DFT results

monoclinic Bi2MgMnO6 (P21/c) / r²SCAN / volume 11.6 Å³ per atom
orthorhombic Tm4AsS3 (Cmmm) / r²SCAN+rVV10 / formation energy -2.15 eV per atom
monoclinic Ba2Zn2ClF7 (P21/m) / HSE06 / formation energy -3.13 eV per atom
tetragonal CuCdAlTe3 (I-42d) / r²SCAN+rVV10 / bulk modulus 53 GPa
normal spinel nickel aluminate / r²SCAN / bulk modulus 211 GPa
SrGa2S4 (Fddd) / HSE06 / theoretical band gap 3.98 eV [experimental value: band gap 4.4 eV (orthorhombic)]
Ba2InO3F (P4/nmm) / HSE06 / formation energy -2.61 eV per atom
(11-1)-oriented monoclinic AgSn2As3 surface (Cc) / r²SCAN / surface energy 0.52 J/m²
hexagonal Ti5GeN4 (P63/mmc) / r²SCAN / formation energy -1.68 eV per atom
(112)-oriented orthorhombic VMn2B4 surface (Immm) / r²SCAN / surface energy 2.55 J/m²
monoclinic ordered Ca4Hg0.5Zn0.5Fe3Si8O24 (C2) / r²SCAN+U / volume 11.4 Å³ per atom
V4GaSnC2 (P-6m2), neutral Ga vacancy / r²SCAN / change of the net moment by a vacancy 0.06 μB